DFT (r2SCAN) predicts that a (100) slab of ordered InP0.6Sb0.4 in Imm2 (8.6 Å film) has a mean distance to the closest neighbouring atom of 2.594 Å, a slab thickness between the outermost nuclei of 7.577 Å and a min. internuclear distance of 2.526 Å.
DFT-PBE predicts that a (001) slab of fcc cadmium metal (6.8 Å film) has a mean distance to the closest neighbouring atom of 3.191 Å, a slab thickness between the outermost nuclei of 4.555 Å and a min. internuclear distance of 3.191 Å.
DFT (r2SCAN) predicts that a (100) slab of B2Te5 in I4/m (7.6 Å film) has a mean distance to the closest neighbouring atom of 2.340 Å, a slab thickness between the outermost nuclei of 6.418 Å and a min. internuclear distance of 2.243 Å.
DFT-PBEsol gives the (11-20) surface of Ga2NAs in R3m (7.1 Å film) a mean distance to the closest neighbouring atom of 2.044 Å, a slab thickness between the outermost nuclei of 6.630 Å and a min. internuclear distance of 1.887 Å.
DFT-PBEsol gives a (11-20) slab of SrIn2P2 in P63/mmc (8.2 Å film) a mean distance to the closest neighbouring atom of 2.596 Å, a slab thickness between the outermost nuclei of 6.259 Å and a min. internuclear distance of 2.456 Å.
DFT-PBEsol predicts that the (11-20) surface of 2H-LiNbS2 in P63/mmc (8.3 Å film) has a mean distance to the closest neighbouring atom of 2.432 Å, a slab thickness between the outermost nuclei of 6.884 Å and a min. internuclear distance of 2.367 Å.
DFT-PBE predicts that a (100) slab of sodium tetraselenophosphate in P-421c (18.4 Å film) has a mean distance to the closest neighbouring atom of 2.517 Å, a slab thickness between the outermost nuclei of 17.66 Å and a min. internuclear distance of 2.215 Å.
DFT-PBE predicts that a (010) slab of PtNi2 in P21/m (4.0 Å film) has a mean distance to the closest neighbouring atom of 2.440 Å, a slab thickness between the outermost nuclei of 2.647 Å and a min. internuclear distance of 2.326 Å.
DFT-PBEsol predicts that a (11-20) slab of wurtzite cuprous chloride (3.7 Å film) has a mean distance to the closest neighbouring atom of 2.202 Å, a slab thickness between the outermost nuclei of 2.166 Å and a min. internuclear distance of 2.202 Å.
DFT-PBE gives the (10-10) surface of Cd3In in R-3m (3.9 Å film) a mean distance to the closest neighbouring atom of 3.063 Å, a slab thickness between the outermost nuclei of 3.490 Å and a min. internuclear distance of 2.956 Å.
DFT-PBE gives a (11-20) slab of ordered Ga0.5Al0.5P in R3m (7.8 Å film) a mean distance to the closest neighbouring atom of 2.352 Å, a slab thickness between the outermost nuclei of 6.258 Å and a min. internuclear distance of 2.340 Å.
DFT-PBEsol predicts that a (010) slab of B33 ZrNi (4.9 Å film) has a mean distance to the closest neighbouring atom of 2.577 Å, a slab thickness between the outermost nuclei of 2.607 Å and a min. internuclear distance of 2.523 Å.
DFT-PBEsol gives a (11-20) slab of Mg2ZnS3 in P-3m1 (9.1 Å film) a mean distance to the closest neighbouring atom of 2.416 Å, a slab thickness between the outermost nuclei of 7.658 Å and a min. internuclear distance of 2.298 Å.
DFT-PBEsol gives a (100)-oriented film of zirconium oxide (about 8 Å thick, with Se for the outermost O) a mean distance to the closest neighbouring atom of 2.333 Å, a height difference Δz between the highest and lowest atoms of 7.775 Å and a minimum distance d_min from a substitution site to any atom in the rest of the slab of 2.883 Å.
DFT-PBEsol predicts that a (010) slab of ordered In0.75Ga0.25As in Cm (10.6 Å film) has a mean distance to the closest neighbouring atom of 2.535 Å, a slab thickness between the outermost nuclei of 9.120 Å and a min. internuclear distance of 2.429 Å.
DFT-PBE gives a (110) slab of ordered Zr0.5Ti0.5Si2 in F222 (4.3 Å film) a mean distance to the closest neighbouring atom of 2.476 Å, a slab thickness between the outermost nuclei of 3.067 Å and a min. internuclear distance of 2.397 Å.
DFT-PBEsol predicts that a (110)-oriented film of mercuric selenide (about 9 Å thick, with Te for the outermost Se) has a mean distance to the closest neighbouring atom of 2.634 Å, a height difference Δz between the highest and lowest atoms of 7.432 Å and a minimum distance d_min from a substitution site to any atom in the rest of the slab of 2.746 Å.
rev-vdW-DF2 gives a 2D sheet of GeBiSbSe4 in R3m (1 layer) a mean distance to the closest neighbouring atom of 2.805 Å, a height difference Δz between the highest and lowest atoms of 10.60 Å and a unit-cell edge length a of 4.029 Å.
DFT-PBEsol gives the (11-20) surface of rhombohedral Bi in R-3m (4.5 Å film) a mean distance to the closest neighbouring atom of 3.027 Å, a slab thickness between the outermost nuclei of 1.931 Å and a min. internuclear distance of 3.027 Å.
DFT-PBE predicts that a (11-20) slab of AlB2P2As in P3m1 (5.2 Å film) has a mean distance to the closest neighbouring atom of 2.026 Å, a slab thickness between the outermost nuclei of 4.352 Å and a min. internuclear distance of 1.912 Å.
DFT-PBE gives a (110) slab of CsCl-type MgPd in Pm-3m (6.8 Å film) a mean distance to the closest neighbouring atom of 2.709 Å, a slab thickness between the outermost nuclei of 4.641 Å and a min. internuclear distance of 2.655 Å.
r2SCAN+D3(BJ) gives a sheet of delta-GaSe in P63mc (2 layers) a mean distance to the closest neighbouring atom of 2.446 Å, a height difference Δz between the highest and lowest atoms of 12.82 Å and an average interlayer distance d of 8.062 Å.
DFT (r2SCAN) predicts that a (0001) slab of corundum-type lutetium(III) sulfide (6.0 Å film) has a mean distance to the closest neighbouring atom of 2.511 Å, a slab thickness between the outermost nuclei of 4.048 Å and a min. internuclear distance of 2.470 Å.
DFT-PBE predicts that a (001) slab of TiGeSi in P2/c (6.1 Å film) has a mean distance to the closest neighbouring atom of 2.524 Å, a slab thickness between the outermost nuclei of 5.280 Å and a min. internuclear distance of 2.456 Å.